Simulation summary

Task: estimate the r²SCAN+rVV10 result for strontium beryllium oxide (Sr2BeO3) in C2/c, monoclinic.
Answer: density ρ 4.43 g cm⁻³, energy above the convex hull of competing phases 88 meV/atom and cohesion energy 5.67 eV per atom